First-principles data

PBEsol gives NbTa4CN4 (space group P3m1) an electrical resistivity at 300 K of 22 μΩ-cm. PBEsol gives PtTiY (space group P4/nmm) an electrical resistivity at 300 K of 42 μΩ-cm. r²SCAN predicts that YCu2P2 (space group P-3m1) has an electrical resistivity at 300 K of 15 μΩ-cm. PBEsol gives ZnPd2V (space group P4/mmm) an electrical resistivity at 300 K of 15 μΩ-cm. r²SCAN predicts that NiIrNb6 (space group Pm-3) has an electrical resistivity at 300 K of 67 μΩ-cm. PBEsol predicts that Cu5Ir (space group R32) has an electrical resistivity at 300 K of 9 μΩ-cm. PBEsol predicts that InAu4Sc (space group Cmmm) (using the YAu4In cell parameters) has an electrical resistivity at 300 K of 19 μΩ-cm. PBEsol predicts that ordered TiNb0.5Ta1.5N3 (space group R3) (using the Ti2NbMo3N6 cell parameters) has an electrical resistivity at 300 K of 15 μΩ-cm. r²SCAN gives Ti3Pd (space group Pm-3n) an electrical resistivity at 300 K of 82 μΩ-cm. r²SCAN gives SnZrScN (space group P-3m1) an electrical resistivity at 300 K of 22 μΩ-cm. r²SCAN gives NbTa2TiC4 (space group Pmm2) an electrical resistivity at 300 K of 21 μΩ-cm. PBEsol gives Mo2Ta2Nb3 (space group R-3m) (using the Nb3W2Mo2 cell parameters) an electrical resistivity at 300 K of 11 μΩ-cm. r²SCAN predicts that In3Au2 (space group P-3m1) has an electrical resistivity at 300 K of 16 μΩ-cm. PBEsol gives TiZn2Ga (space group P4/mmm) (on the lattice of VZn2Ga) an electrical resistivity at 300 K of 8 μΩ-cm. r²SCAN gives Y2SiTe (space group I41/amd) (remark: doubtful) an electrical resistivity at 300 K of 46 μΩ-cm. r²SCAN predicts that Pd (uniaxial [110] strain of +3.6%) has an electrical resistivity at 300 K of 10 μΩ-cm. Experiment gives unstrained Pd (Fm-3m) a resistivity of 11 μΩ cm (bulk value). PBEsol predicts that ZrHfSiP (space group R3m) has an electrical resistivity at 300 K of 62 μΩ-cm. r²SCAN predicts that Co2LaBGe (space group I4mm) has an electrical resistivity at 300 K of 34 μΩ-cm. PBEsol predicts that LaCuNiGe2 (space group I-4m2) has an electrical resistivity at 300 K of 16 μΩ-cm. r²SCAN gives RuPt3 (space group I4/mmm) (on the lattice of RuIr3) an electrical resistivity at 300 K of 8 μΩ-cm. r²SCAN gives MgIr2Sn2 (space group P-3m1) an electrical resistivity at 300 K of 14 μΩ-cm. r²SCAN gives Ta4Mo3 (space group P6/mmm) an electrical resistivity at 300 K of 52 μΩ-cm. PBEsol predicts that Cu2AgTa (space group Fm-3m) has an electrical resistivity at 300 K of 29 μΩ-cm. r²SCAN predicts that Cu2La2I (space group P-6m2) has an electrical resistivity at 300 K of 93 μΩ-cm. r²SCAN predicts that Sn2NiBa (space group R-3m) (using the BaPdSn2 cell parameters) has an electrical resistivity at 300 K of 28 μΩ-cm. PBEsol gives LiAuPtTi (space group I-4m2) (using the TiPtAuCu cell parameters) (remark: doubtful) an electrical resistivity at 300 K of 29 μΩ-cm. PBEsol predicts that Pd3Pt (space group Cmmm) has an electrical resistivity at 300 K of 9 μΩ-cm. r²SCAN gives VTa2Si2 (space group P4/mbm) an electrical resistivity at 300 K of 52 μΩ-cm. r²SCAN predicts that Al3CuHf3Si2 (space group P-62m) (remark: doubtful) has an electrical resistivity at 300 K of 62 μΩ-cm. r²SCAN predicts that Al2Ni3Ta (space group P4/mmm) has an electrical resistivity at 300 K of 13 μΩ-cm. PBEsol predicts that Ni2HfGe (space group P63/mmc) has an electrical resistivity at 300 K of 27 μΩ-cm. r²SCAN predicts that YTiB4 (space group Pmmm) (1 + 1 superlattice) has an electrical resistivity at 300 K of 16 μΩ-cm.